Computed values

[r²SCAN+SOC] tetragonal Ca₅Ag (space group P4/mmm, no. 123) (remark: doubtful: it includes the strain energy of another functional's geometry): formation enthalpy = -0.1 eV per atom
[DFT (LDA)] tetragonal Ti₃MoRu₂ (space group P4/mmm, no. 123): computed electronic band gap = 0.0 eV